Computed values

[RPBE//rev-vdW-DF2] elementary step Al(CH₃)₃* → Al(CH₃)₂* + CH₃* on Ru(0001) at an F precoverage of 11.8 nm⁻², 1.02 nm² cell (remark: it may split as it lands; no saddle, as the path falls straight to the products; the reactant is unbound in this method, so this means little; the top lies below the separated reactants or products): peak energy of the proposed reaction pathway with respect to the adsorbed reactant = -0.83 eV
[optB88-vdW//rev-vdW-DF2] splitting of surface-bound SiClI into surface-bound SiCl and one iodine adatom on the molybdenum/silicon-terminated (110) face of tetragonal MoSi₂ (remark: the same calculation in rev-vdW-DF2 missed its lab check; no saddle, as the path falls straight to the products): peak energy of the proposed reaction pathway with respect to the adsorbed reactant = 0.16 eV